Calculated properties

rhombohedral Ir1 Mg2 Ni3 [R3̄m] by DFT-r2SCAN -> V_zz at the Mg nucleus 0.79 ×10²¹ V/m², η_Q(Mg) 0.00, Mg NQCC (absolute value) 3.81 MHz, highest NQR transition frequency for Mg 1.14 MHz, V_zz at the Ni nucleus 1.52 ×10²¹ V/m², η_Q(Ni) 0.84
CsUBS4 [P21/m] by DFT-r2SCAN -> V_zz at the Cs nucleus 7.53 ×10²¹ V/m², η_Q(Cs) 0.02, Cs NQCC (absolute value) 0.625 MHz, highest NQR transition frequency for Cs 0.134 MHz, V_zz at the B nucleus 0.23 ×10²¹ V/m², η_Q(B) 0.10
rhombohedral Cd1 Cl6 In2 Mn1 [R3̄] by r2SCAN+U+rVV10 -> V_zz at the In nucleus 2.26 ×10²¹ V/m², η_Q(In) 0.01, In NQCC (absolute value) 42.2 MHz, highest NQR transition frequency for In 7.03 MHz, V_zz at the Cl nucleus 9.32 ×10²¹ V/m², η_Q(Cl) 0.09
tetragonal Al1 Ir2 Zr1 [P4/mmm] by DFT-r2SCAN -> V_zz at the Zr nucleus -4.55 ×10²¹ V/m², η_Q(Zr) 0.00, Zr NQCC (absolute value) 19.4 MHz, highest NQR transition frequency for Zr 5.81 MHz, V_zz at the Al nucleus -0.44 ×10²¹ V/m², η_Q(Al) 0.00